## amorphous SiO₂ (OH/Si = 1/6, modeled as Si₃₆O₇₅H₆), reaction Si-OH + HCl → Si-Cl + H2O of one molecule with one Si-OH bond, attack at Si 4-fold coordinated by O, leaving O linked to 1 H and 1 Si with a 124° bond angle, one 1.62 Å bond chosen for low product energy
transition-state theory on r²SCAN+rVV10 results
remark: not checked against measurements; the glass is a bond-switching model; no tunnelling or back reaction
pre-exponential factor including the ZPE term at 25 °C (log10 of the value in s⁻¹): 11.3
log10 of the rate constant in s⁻¹ from the pre-reaction complex at 400 °C: 3.9
log10 of the reaction rate per bond in s⁻¹ at 400 °C, in equilibrium with the gas at 1 bar: -1.7
pre-exponential factor including the ZPE term at 400 °C (log10 of the value in s⁻¹): 11.8
log10 of the rate constant in s⁻¹ from the pre-reaction complex at 900 °C: 7.4
log10 of the reaction rate per bond in s⁻¹ at 900 °C, in equilibrium with the gas at 1 bar: 1.2

## amorphous SiOCN with 11% H (modelled as Si40O40N18C10H14), reaction Si-N + H2O → Si-OH + H-N of one molecule with one Si-N bond, at one 1.73 Å bond picked for a low transition state, with the attacked Si bonded to 2 O, 1 N and 1 C, and the leaving N to 3 Si at angles of 107° and 135° to the bond
transition-state theory on r²SCAN+rVV10 results
remark: not checked against measurements; the glass is a bond-switching model; rough, as the saddle's unstable mode wasn't resolved; the attacked bond doesn't fully break; no tunnelling or back reaction
pre-exponential factor including the ZPE term at 25 °C (log10 of the value in s⁻¹): 11.0
log10 of the rate constant in s⁻¹ from the pre-reaction complex at 400 °C: 4.0
log10 of the reaction rate per bond in s⁻¹ at 400 °C, in equilibrium with the gas at 1 bar: 0.6
pre-exponential factor including the ZPE term at 400 °C (log10 of the value in s⁻¹): 11.1
log10 of the rate constant in s⁻¹ from the pre-reaction complex at 900 °C: 7.0
log10 of the reaction rate per bond in s⁻¹ at 900 °C, in equilibrium with the gas at 1 bar: 2.4

## hydrogenated amorphous silicon-carbon alloy (a-SiC:H) with 42 at.% H (model composition Si₄₀C₄₄H₆₀), reaction Si-C + H2O → Si-OH + H-C of one molecule with one Si-C bond, one site selected for low TS energy, d(Si–C) = 1.92 Å, attacked Si with 1 H and 3 C neighbors, leaving C with 4 Si, ∠Si–C–Si = 82°, 110°, 130° from the attacked bond
transition-state theory on r²SCAN+rVV10 results
remark: not checked against measurements; the glass is a bond-switching model; rough, as the saddle's unstable mode wasn't resolved; no tunnelling or back reaction
pre-exponential factor including the ZPE term at 25 °C (log10 of the value in s⁻¹): 12.4
log10 of the rate constant in s⁻¹ from the pre-reaction complex at 400 °C: 5.2
log10 of the reaction rate per bond in s⁻¹ at 400 °C, in equilibrium with the gas at 1 bar: -2.7
pre-exponential factor including the ZPE term at 400 °C (log10 of the value in s⁻¹): 12.4
log10 of the rate constant in s⁻¹ from the pre-reaction complex at 900 °C: 8.2
log10 of the reaction rate per bond in s⁻¹ at 900 °C, in equilibrium with the gas at 1 bar: 0.8

## vitreous SiO₂, reaction Si-O + CH3OH → Si-OCH3 + H-O of one molecule with one Si-O bond, one site picked for a low-lying product, d(Si–O) = 1.62 Å, ∠Si–O–Si = 143°, attacked Si bound to 4 O, leaving O to 2 Si
transition-state theory on r²SCAN+rVV10 results
remark: not checked against measurements; a learned potential made the glass; no tunnelling or back reaction
pre-exponential factor including the ZPE term at 900 °C (log10 of the value in s⁻¹): 13.1

## amorphous Hf2Si2O5N2, reaction Si-N + H2O → Si-OH + H-N of one molecule with one Si-N bond, at one 1.69 Å bond picked for a low transition state, with the attacked Si bonded to 3 O and 1 N, and the leaving N to 1 Si and 3 Hf at angles of 95°, 97° and 138° to the bond
transition-state theory on r²SCAN+rVV10 results
remark: not checked against measurements; a learned potential made the glass; other bonds change too; includes the molecule's move from another atom, where it may react more easily; the attacked bond doesn't fully break; no tunnelling or back reaction
pre-exponential factor including the ZPE term at 25 °C (log10 of the value in s⁻¹): 14.7
pre-exponential factor including the ZPE term at 400 °C (log10 of the value in s⁻¹): 13.6
pre-exponential factor including the ZPE term at 900 °C (log10 of the value in s⁻¹): 13.2

## fluorinated silicate glass (SiOF) containing 7 at.% F (Si₃₆F₈O₆₈ cell), reaction Si-O + HF → Si-F + H-O of one molecule with one Si-O bond, single typical site: bond length 1.62 Å, Si under attack with 4 O neighbors, departing O with 2 Si neighbors and a bond angle of 150°
transition-state theory on r²SCAN+rVV10 results
remark: not checked against measurements; the glass is a bond-switching model; no tunnelling or back reaction
pre-exponential factor including the ZPE term at 25 °C (log10 of the value in s⁻¹): 13.2
log10 of the rate constant in s⁻¹ from the pre-reaction complex at 400 °C: 2.4
log10 of the reaction rate per bond in s⁻¹ at 400 °C, in equilibrium with the gas at 1 bar: -2.2
pre-exponential factor including the ZPE term at 400 °C (log10 of the value in s⁻¹): 12.6
log10 of the rate constant in s⁻¹ from the pre-reaction complex at 900 °C: 6.5
log10 of the reaction rate per bond in s⁻¹ at 900 °C, in equilibrium with the gas at 1 bar: 1.1

## porous organosilicate glass (SiCOH) with two methyl groups to three Si (modelled as Si27C18O45H54), reaction Si-O + H2 → Si-H + H-O of one molecule with one Si-O bond, at one 1.62 Å bond picked for a low transition state, with the attacked Si bonded to 3 O and 1 C, and the leaving O to 2 Si at an angle of 136° to the bond
transition-state theory on r²SCAN+rVV10 results
remark: not checked against measurements; the glass is a bond-switching model; no tunnelling or back reaction
pre-exponential factor including the ZPE term at 900 °C (log10 of the value in s⁻¹): 9.2

## amorphous Si₃₆N₂₂C₂₈H₅₄ (SiCN:H, [H] = 39 at.%), reaction Si-C + H2 → Si-H + H-C of one molecule with one Si-C bond, at one 1.95 Å Si–C linkage selected for a low-energy saddle point, target Si bonded to 2 N and 2 C, leaving C to 1 H and 3 Si, with Si–C–X angles of 85°, 108° and 122°
transition-state theory on r²SCAN+rVV10 results
remark: not checked against measurements; the glass is a bond-switching model; no tunnelling or back reaction
pre-exponential factor including the ZPE term at 900 °C (log10 of the value in s⁻¹): 10.5

## phosphosilicate glass (PSG) with P:Si = 1:8 (Si₃₂P₄O₇₄ model), reaction P-O + H2 → P-H + H-O of one molecule with one P-O bond, single site picked for low TS energy, d(P–O) = 1.58 Å, attacked P coordination 4 O, leaving O coordination 1 P + 1 Si, ∠P–O–Si = 143°
transition-state theory on r²SCAN+rVV10 results
remark: not checked against measurements; the glass is a bond-switching model; the highest of 2 saddles; the H passes by way of another atom; a higher saddle may lie on the way; no tunnelling or back reaction
pre-exponential factor including the ZPE term at 25 °C (log10 of the value in s⁻¹): 11.8
log10 of the rate constant in s⁻¹ from the pre-reaction complex at 400 °C: -4.0
log10 of the reaction rate per bond in s⁻¹ at 400 °C, in equilibrium with the gas at 1 bar: -9.3
pre-exponential factor including the ZPE term at 400 °C (log10 of the value in s⁻¹): 11.5
log10 of the rate constant in s⁻¹ from the pre-reaction complex at 900 °C: 2.4
log10 of the reaction rate per bond in s⁻¹ at 900 °C, in equilibrium with the gas at 1 bar: -2.6

## a-SiOₓ (x = 1.5, Si₄₄O₆₆ model), reaction Si-Si + NH3 → Si-NH2 + H-Si of one molecule with one Si-Si bond, scission of a representative 2.29 Å Si–Si bond, attacked end attached to 2 O and 2 Si, leaving end to 1 O and 3 Si at 101°, 104° and 110° relative to the scissile bond
transition-state theory on r²SCAN+rVV10 results
remark: not checked against measurements; the glass is a bond-switching model; other bonds change too; no tunnelling or back reaction
pre-exponential factor including the ZPE term at 900 °C (log10 of the value in s⁻¹): 11.2

## a-SiN:H with 20 at.% H (Si₄₄N₆₂H₂₆ model), reaction Si-H + CH3OH → Si-OCH3 + H2 of one molecule with one Si-H bond, one 1.48 Å bond chosen for a low-energy saddle point, first coordination shell 1 H + 3 N around the attacked Si and 1 Si around the leaving H
transition-state theory on r²SCAN+rVV10 results
remark: not checked against measurements; the glass is a bond-switching model; no tunnelling or back reaction
pre-exponential factor including the ZPE term at 25 °C (log10 of the value in s⁻¹): 13.4
log10 of the rate constant in s⁻¹ from the pre-reaction complex at 400 °C: 1.0
log10 of the reaction rate per bond in s⁻¹ at 400 °C, in equilibrium with the gas at 1 bar: 0.0
pre-exponential factor including the ZPE term at 400 °C (log10 of the value in s⁻¹): 12.3
log10 of the rate constant in s⁻¹ from the pre-reaction complex at 900 °C: 5.5
log10 of the reaction rate per bond in s⁻¹ at 900 °C, in equilibrium with the gas at 1 bar: 2.3

## amorphous carbon-doped silicon oxide (SiCOH) with a methyl/Si molar ratio of unity (represented by Si₂₂C₂₂O₃₃H₆₆), reaction Si-CH3 + H2 → Si-H + CH4 of one molecule with one Si-CH3 bond, scissile bond of 1.85 Å chosen to give a low-energy product, attacked Si center bearing 3 O and 1 C, departing C bearing 3 H and 1 Si, angled 110°, 110° and 113° from that bond
transition-state theory on r²SCAN+rVV10 results
remark: not checked against measurements; the glass is a bond-switching model; other bonds change too; no tunnelling or back reaction
pre-exponential factor including the ZPE term at 900 °C (log10 of the value in s⁻¹): 10.9

## vitreous Si₂N₂O, reaction Si-O + HBr → Si-Br + H-O of one molecule with one Si-O bond, single typical site: bond length 1.6 Å, Si under attack with 3 O and 1 N neighbors, departing O with 2 Si neighbors and a bond angle of 145°
transition-state theory on r²SCAN+rVV10 results
remark: not checked against measurements; a learned potential made the glass; other bonds change too; the attacked bond doesn't fully break; no tunnelling or back reaction
pre-exponential factor including the ZPE term at 25 °C (log10 of the value in s⁻¹): 11.8
log10 of the rate constant in s⁻¹ from the pre-reaction complex at 400 °C: 5.1
log10 of the reaction rate per bond in s⁻¹ at 400 °C, in equilibrium with the gas at 1 bar: -25.4
pre-exponential factor including the ZPE term at 400 °C (log10 of the value in s⁻¹): 12.6
log10 of the rate constant in s⁻¹ from the pre-reaction complex at 900 °C: 8.5
log10 of the reaction rate per bond in s⁻¹ at 900 °C, in equilibrium with the gas at 1 bar: -12.5

## silicon-rich amorphous SiN:H containing 13 at.% hydrogen (modeled as Si₅₂N₅₆H₁₆), reaction Si-H + H2O → Si-OH + H2 of one molecule with one Si-H bond, at one 1.49 Å bond picked for a low transition state and for a low product, with the attacked Si bonded to 2 H and 2 N, and the leaving H to 1 Si
transition-state theory on r²SCAN+rVV10 results
remark: not checked against measurements; the glass is a bond-switching model; no tunnelling or back reaction
pre-exponential factor including the ZPE term at 900 °C (log10 of the value in s⁻¹): 12.7

## amorphous Si₄₆N₃₂C₂₆H₂₈ (SiCN:H, [H] = 21 at.%), reaction Si-N + H2O → Si-OH + H-N of one molecule with one Si-N bond, cleavage of one typical 1.79 Å bond between the attacked Si (bonded to 3 N, 1 C) and N (bonded to 3 Si, at 116° and 120° to the cleaved bond)
transition-state theory on r²SCAN+rVV10 results
remark: not checked against measurements; the glass is a bond-switching model; the attacked bond doesn't fully break; a higher saddle may lie on the way; no tunnelling or back reaction
pre-exponential factor including the ZPE term at 25 °C (log10 of the value in s⁻¹): 14.1
pre-exponential factor including the ZPE term at 400 °C (log10 of the value in s⁻¹): 13.1
pre-exponential factor including the ZPE term at 900 °C (log10 of the value in s⁻¹): 12.7

## amorphous carbon-doped silicon oxide (SiCOH) with a methyl/Si molar ratio of one third (represented by Si₃₀C₁₀O₅₅H₃₀), reaction Si-O + H2 → Si-H + H-O of one molecule with one Si-O bond, single reaction site picked for a low TS: breaking bond 1.63 Å, first shell of attacked Si 4 O, first shell of leaving O 2 Si, angle at leaving atom 126°
transition-state theory on r²SCAN+rVV10 results
remark: not checked against measurements; the glass is a bond-switching model; no tunnelling or back reaction
pre-exponential factor including the ZPE term at 25 °C (log10 of the value in s⁻¹): 9.5
log10 of the rate constant in s⁻¹ from the pre-reaction complex at 400 °C: -7.5
log10 of the reaction rate per bond in s⁻¹ at 400 °C, in equilibrium with the gas at 1 bar: -9.8
pre-exponential factor including the ZPE term at 400 °C (log10 of the value in s⁻¹): 9.4
log10 of the rate constant in s⁻¹ from the pre-reaction complex at 900 °C: -0.5
log10 of the reaction rate per bond in s⁻¹ at 900 °C, in equilibrium with the gas at 1 bar: -2.7

## vitreous As₂Se₃, reaction As-Se + H2O → As-OH + H-Se of one molecule with one As-Se bond, single typical site: bond length 2.43 Å, As under attack with 3 Se neighbors, departing Se with 2 As neighbors and a bond angle of 98°
transition-state theory on r²SCAN+rVV10 results
remark: not checked against measurements; a learned potential made the glass; no tunnelling or back reaction
pre-exponential factor including the ZPE term at 900 °C (log10 of the value in s⁻¹): 13.3

## H-free amorphous silicon oxycarbide with 9 at.% C (Si₄₂C₁₀O₆₄ model), reaction Si-O + HF → Si-F + H-O of one molecule with one Si-O bond, local geometry of one 1.68 Å bond selected for low product-state energy: target Si linked to 3 O and 1 C, outgoing O to 2 Si with a bridging angle of 125°
transition-state theory on r²SCAN+rVV10 results
remark: not checked against measurements; the glass is a bond-switching model; no tunnelling or back reaction
pre-exponential factor including the ZPE term at 900 °C (log10 of the value in s⁻¹): 12.1

## BPSG dielectric containing three boron and two phosphorus atoms per 14 silicon atoms (represented by Si₂₈B₆P₄O₇₅), reaction P=O + HF → P(F)-OH of one molecule with one P=O bond, at one typical double bond, 1.45 Å long, between O bonded to 1 P in all and the attacked P, whose O ligands lie at 1.45, 1.54, 1.57 and 1.60 Å
transition-state theory on r²SCAN+rVV10 results
remark: not checked against measurements; the glass is a bond-switching model; other bonds change too; the highest of 2 saddles; no tunnelling or back reaction
pre-exponential factor including the ZPE term at 900 °C (log10 of the value in s⁻¹): 12.3

## hydrogenated amorphous carbon (a-C:H) with 36% H (modelled as C96H54), reaction C=C + H2O → C(OH)-CH of one molecule with one C=C bond, at one 1.34 Å bond picked for a low transition state, with the attacked C bonded to 3 C, and the double bond's other C to 1 H and 2 C at angles of 116° and 128° to the bond
transition-state theory on r²SCAN+rVV10 results
remark: not checked against measurements; the glass is a bond-switching model; no tunnelling or back reaction
pre-exponential factor including the ZPE term at 25 °C (log10 of the value in s⁻¹): 15.0
log10 of the rate constant in s⁻¹ from the pre-reaction complex at 400 °C: 0.4
log10 of the reaction rate per bond in s⁻¹ at 400 °C, in equilibrium with the gas at 1 bar: -4.4
pre-exponential factor including the ZPE term at 400 °C (log10 of the value in s⁻¹): 13.9
log10 of the rate constant in s⁻¹ from the pre-reaction complex at 900 °C: 5.8
log10 of the reaction rate per bond in s⁻¹ at 900 °C, in equilibrium with the gas at 1 bar: 0.1